Compound; Symmetry; System; Functional; Remark; Result
gaseous InMe3(SMe2); -; name: (dimethyl sulfide)trimethylindium; ωB97M-V without VV10//ωB97X-D3(BJ); not checked against measurements; electronic contribution to the mean static polarizability 18.8 Å³
CF3⁻ + Al(CF3) fragmentation channel in DEA to gaseous Al(CF3)2; -; -; CCSD(T)//ωB97X-D3(BJ); not checked against measurements; thermochemical threshold at 0 K -0.21 eV
W on N's site in free-standing monolayer h-BN; -; -; r2SCAN+rVV10; "depends on the cell's size; a lower bound, as the guest's own compounds aren't counted; not checked against measurements"; "formation energy of the neutral defect under B-rich conditions, with μ_W referenced to bcc W 8.93 eV; formation energy of the neutral defect under N-rich conditions, with μ_W referenced to bcc W 11.61 eV"
single Mo adatom on Ga-substituted Ta(110) (Ga in 1/4 of the top layer); -; -; r2SCAN+rVV10; the added element's arrangement is assumed; exchange-reaction energy with a surface atom -1.101 eV
the gas-phase reaction Co(CO)3(NO) → Co(CO)2(NO) + CO; -; -; a collision-limit estimate on PBE0-D3(BJ); "not checked against measurements; the functionals disagree widely"; "upper bound on log10(k∞/s⁻¹) at 200 °C 2.9; upper bound on log10(k∞/s⁻¹) at 300 °C 5.7; upper bound on log10(k∞/s⁻¹) at 400 °C 7.6"
wolfram; Im-3m, no. 229; Cl_i diffusion; RPBE + harmonic transition-state theory on rescaled r2SCAN geometries and vibrations; "not checked against measurements; most of the impurity would be trapped at vacancies, so a measured diffusivity would be lower"; "log₁₀[D(100 °C)/(m² s⁻¹)] -9.4; log₁₀[D(400 °C)/(m² s⁻¹)] -8.4; log₁₀[D(800 °C)/(m² s⁻¹)] -7.9; diffusion Ea (local Arrhenius slope, 400 °C) 0.18 eV; common logarithm of the diffusion frequency factor D₀ in m²/s at 400 °C -7.1"
glassy ZrO2; -; reaction Zr-O + H2 → Zr-H + H-O of one molecule with one Zr-O bond, at the bond with the lowest transition state found; r2SCAN on r2SCAN+rVV10 geometries; "barely checked against measurements; a learned potential made the glass; probably about 0.2 eV too low, to judge by coupled cluster on molecules; the search is unsure in glasses with a metal; the attacked bond doesn't fully break; a higher saddle may lie on the way"; ΔE‡ relative to the molecule's lowest minimum beside the bond 0.38 eV
gas-phase dissociative electron attachment e⁻ + ZnH(OMe) → Zn(OMe)⁻ + H; -; -; B2GP-PLYP-D3(BJ)//ωB97X-D3(BJ); not checked against measurements; thermochemical threshold at 0 K 1.73 eV
alpha-AlF3; R-3c; interstitial Ta; r²SCAN; this charge state isn't settled; distance between Ta and its nearest neighbor F in the +3 charge state 2.08 Å
two-atom system of uncharged Sc and Zr in free space; -; lowest electronic state found, relative to the separate atoms; scalar-relativistic PBE0; not checked against measurements; "E_int at R = 1.2 Å 50.32 eV; E_int at R = 1.3 Å 31.91 eV; E_int at R = 1.4 Å 19.81 eV; E_int at R = 1.5 Å 11.68 eV; E_int at R = 1.6 Å 6.329 eV; E_int at R = 1.8 Å 0.976 eV"
α-cristobalite SiO2(101) with 4.9 Si-CH3 per nm²; -; -; HSE06//r2SCAN+rVV10; a thin slab's edges, which may be those of its other face; VBM vs. vacuum -8.12 eV
transition state of the gas-phase oxidative addition Ir(acac)(CO)2 + HI → IrH(acac)I(CO)2; -; "singlet path; acac: acetylacetonate"; ωB97X-D3(BJ); -; "breaking I–H bond length 1.95 Å; I-H Mayer bond order (breaking bond) 0.47; r(Ir–I) for the bond being formed 2.96 Å; Mayer's bond order for the nascent iridium-iodine bond 0.42; r(Ir–H) for the bond being formed 1.64 Å; Mayer's bond order for the nascent iridium-hydrogen bond 0.53"
wurtzite-type AlN doped with hafnium on 4.17% of the cation sites and carbon on 4.17% of the anion sites; -; stress-free, one quasi-random Al46Hf2C2N46 cell, uniform polarization reversal through the layered hexagonal structure; GGA-PBEsol; "the same calculation in r2SCAN+rVV10 missed its lab check; real films switch at far lower fields"; "Ec,int from the path's maximum slope, forward direction 24.5 MV/cm; intrinsic coercive field from the maximum slope of the switching path, backward 23.1 MV/cm"
ordered Hf0.5Zr0.5O2; Pc, no. 7; substitutional tungsten impurity at the hafnium site (W_Hf), an ordered alloy, in its lowest form at each charge; HSE; "the supercell may bias an open shell's anisotropy; not checked against measurements"; "change in defect formation energy at -1.5% volumetric strain under hydrostatic deformation, charge state 0 -52 meV; change in defect formation energy at +1.5% volumetric strain under hydrostatic deformation, charge state 0 53 meV; formation energy at -2% (001) biaxial strain relative to the unstrained crystal, q = 0 -108 meV; formation energy at +2% (001) biaxial strain relative to the unstrained crystal, q = 0 95 meV; strain-induced shift in formation energy for charge state q = 0, uniaxial stress along [100], ε = -1% -24 meV; strain-induced shift in formation energy for charge state q = 0, uniaxial stress along [100], ε = +1% 20 meV"
wurtzite GaN with Y on 4.17% of the cation sites; -; stress-free, one quasi-random Ga46Y2N48 cell, single domain; r2SCAN+rVV10; not checked against measurements; "elastic constant C11 342 GPa; elastic constant C12 135 GPa; elastic constant C13 105 GPa; elastic constant C33 368 GPa; elastic constant C44 90 GPa"
t-phase ZrO2 (P42/nmc) with 6.25% Ga (cation-site basis) and 1.56% compensating O vacancies (O-site basis); -; clamped to the polar phase's (111) plane at 0% biaxial strain, in its own lowest orientation, one quasi-random Zr30Ga2O63 cell; DFT-LDA; not checked against measurements; average high-frequency dielectric constant ε∞ 5.49